First-principles data

| compound | space group | system | method | result |
|---|---|---|---|---|
| ordered AlP<sub>0.5</sub>As<sub>0.5</sub> | Pca2<sub>1</sub> | - | HSE06 | calculated maximum bandgap in the neighbourhood of the Fermi energy 1.349 eV; calculated occupied-unoccupied gap 1.349 eV |
| Cu<sub>3</sub>Sn | P6<sub>3</sub>/mmc | substitutional platinum on the copper site, 16.7% Pt substitution | r²SCAN | density of states within about 0.4 eV of the Fermi energy 0.332 states/eV per atom |